Simulation summary

- rutile SnO2, (In_Sn–N_O) defect complex, charge +3, spin 1/2, about C1 symmetry, nucleus: In with 4 O at 1.97 to 2.23 Å and 1 N at 2.29 Å, part of the defect, 2.29 Å from the atom with the most spin: DD-PBE0 on HSE06 geometries (remark: the isotropic part lacks core polarization) A_iso(¹¹⁵In) 54.6 MHz, axial hyperfine parameter b for indium-115 (with A∥ = a + 2b) 19.7 MHz
- a-InZnO (In:Zn = 2:1), In atom (bonded to 5 O; to 6 O without the defect; 3.94 Å from the defect) at interstitial H (charge -1; as a hydroxyl; nearest metals In at 2.4 Å, In at 2.6 Å, Zn at 2.7 Å, Zn at 2.7 Å and In at 2.8 Å): r2SCAN meta-GGA (remark: such values missed their lab check, which had only other elements; a learned potential made the glass; it may ionize in a larger cell; metals trap two of the electrons, and in HSE06 such forms are almost never as stable as charge +1) C_Q(¹¹⁵In) 270 MHz, quadrupolar asymmetry parameter ηQ 0.06
- As2Se3 in the amorphous state, reaction As-As + H2 → As-H + H-As of one molecule with one As-As bond, 2 typical bonds, averaged: PBE0-D3(BJ) on r2SCAN+rVV10 geometries (remark: the same calculation in r2SCAN+rVV10 missed its lab check on reaction energies; a learned potential made the glass; many such bonds gave no path) energy of reaction from the separated gas molecule and glass, negative when energetically favored 0.32 eV
- solid Fe(C10H16N)2 (C10H16N has SMILES CC(C)(C)NCc1ccc[cH-]1), P21 molecular crystal, primitive cell of 2 formula units: r2SCAN+rVV10//rev-vdW-DF2 (remark: the same calculation in rev-vdW-DF2 missed its lab check on differences between like compounds) E_sub (no ZPE or thermal corrections) 142.0 kJ mol⁻¹, sublimation enthalpy at 298 K, estimated as the static lattice energy magnitude minus 2RT 137.1 kJ mol⁻¹